DFT results

compound	symmetry	case	method	remark	result
intermetallic La<sub>2</sub>Rh<sub>3</sub>PdGa<sub>4</sub>	C222	Ge<sub>Ga</sub> center (site 1 of 3), 1 in 12	r2SCAN meta-GGA	doubtful: it includes the strain energy of another functional's geometry	energy of substitution 0.00 eV
hafnium cobalt silicide (HfCo<sub>6</sub>Si<sub>6</sub>)	P6/mmm	(10-11)-oriented surface, 11.0 Å film	HSE06 hybrid DFT	-	electron work function 5.10 eV
Zr<sub>2</sub>Si<sub>2</sub>TeS	P4mm	-	r2SCAN meta-GGA	-	unit-cell edge length a 3.593 Å; c-axis lattice parameter 9.249 Å; density 5.539 g/cc; mean nearest-neighbour distance 2.692 Å; average distance from S to its 4 nearest neighbors 2.682 Å
intermetallic HfZrAg(1 1 0) surface	P4/mmm	6.8 Å film	HSE06 hybrid DFT	doubtful: it includes the strain energy of another functional's geometry	E<sub>surf</sub> 2.00 J m⁻²
intermetallic Sc<sub>2</sub>Zr<sub>3</sub>Zn<sub>2</sub>	R3m	-	SevenNet-l3i5 (machine-learned potential)	-	volume per atom 20.7 A^3/atom
intermetallic TaNb<sub>2</sub>Rh<sub>3</sub>	P4/mmm	neutral V<sub>Ta</sub> center, 24-atom cell, from the pure elements	SevenNet-0 (machine-learned potential)	-	formation energy 1.72 eV
Zr6RuTe2	P-62m	-	GGA-PBEsol	-	volume per atom 21.0 A^3/atom
LiBrF4	I-4	neutral Br interstitial, 48-atom cell, from the pure elements	r2SCAN+D4	-	formation energy 2.17 eV
intermetallic Nb<sub>3</sub>Ru<sub>4</sub>Al	P4/mmm	-	GGA-PBEsol	-	density of electronic states g(E) within roughly 0.4 eV on either side of the Fermi level 0.757 states/eV per atom
YIrZn	P31m	-	HISS	-	density of electronic states g(E) within roughly 0.4 eV on either side of the Fermi level 0.368 states/eV per atom
cesium ruthenium oxide (Cs<sub>4</sub>RuO<sub>4</sub>)	C2/m	(0 1 0)-oriented surface, 13.2 Å film	HSE06 hybrid DFT	-	E<sub>vac</sub> − E<sub>CBM</sub> 2.04 eV
V2Ru2Ga	Cmcm	(010) surface, 10.6 Å film	optB86b-vdW	doubtful: it includes the strain energy of another functional's geometry	E<sub>surf</sub> 3.39 J m⁻²